First-principles data

formula  symmetry  case  functional  remark  result
monoclinic indium gallium zinc oxide  P2/m  lithium–gallium complex (Li(Zn)–Ga(Zn)), Ga and Zn ordered in rows, charge 0, atom: O with 2 Ga at 1.87 to 2.04 Å, 1 Zn at 1.96 Å and 1 Li at 1.97 Å, 2.0 Å from the defect  PBEsol ΔSCF on r2SCAN geometries  such values missed their lab check  O 1s BE shift referenced to the same crystallographic site in the pristine host -0.36 eV; O 1s core-level binding energy shift relative to the average over O sites in the perfect crystal -0.27 eV
dried a-SiO2 with strained, exposed Si atoms and 1.4 free OH groups per nm²  -  O atom (in CHO2; bonded to C; accepting an H bond from O) of reacted HCOOH (split into CHO2 (on Si) and H (on O)), coverage 0.69 per nm²  PBEsol ΔSCF on r2SCAN+rVV10 geometries  not checked against measurements; one small patch, and a learned potential made the glass; the surface is metastable, as it has a lower form; other products may be lower  O 1s core-level shift (CLS) from the line of O bound to C in gas-phase HCOOH -0.15 eV